First-principles data

Compound & System & Theory & Remark & Segregation energy ΔE$_{seg}$ from a bulk Mo substitutional site (negative if bound) [eV] \\
\hline
copper solute at the Σ3[1$\bar{1}$0](112) symmetrical tilt grain boundary in body-centered cubic molybdenum & substituted for the most compressed Mo atom, one solute atom per 0.73 nm² of grain boundary & r2SCAN & this method missed its lab check & 0.06 \\